Simulation summary

At the DFT (r2SCAN) level, C on O's site next to C on O's site in HfO2 (space group Pca21) (in its lowest form at each charge) (remark: not checked against measurements) shows a defect relaxation volume in charge state +1 at E_F = E_VBM of 7.2 Å^3 and a relaxation volume at charge +1, Fermi level at the bottom of the conduction band of 9.0 Å^3. At the a collision-limit estimate on r²SCAN-D4//PBE0-D3(BJ) with Lindemann falloff level, the gas-phase reaction Al(iPr-amd)(CH3)2 → Al(CH3CH(CH3)NC(CH3)NCHCH3)(CH3)2 + CH3 (iPr-amd: N,N'-diisopropylacetamidinate) (remark: not checked against measurements) shows an upper-limit log10 k (k in s⁻¹) at 300 °C with 100 Pa of N2 as bath gas of -5.9.